{"formula": "Mn₃FeIr₁₂", "sg": "Im3̄m", "xc": "DFT-PBEsol", "volumetric mass density [g cm⁻³]": 19.52, "mean distance to the closest neighbouring atom [Å]": 2.665, "lattice parameter a [Å]": 7.548, "average distance from Mn to its 12 nearest neighbors [Å]": 2.667, "average distance from Fe to its 12 nearest neighbors [Å]": 2.673}
{"formula": "Y₂Pd₃RhGe₄", "sg": "C222", "case": "Ni-for-Pd substitution (4-fold site), 1 out of 9", "xc": "r2SCAN+rVV10", "remark": "doubtful: it includes the strain energy of another functional's geometry", "energy of substitution [eV]": 0.39}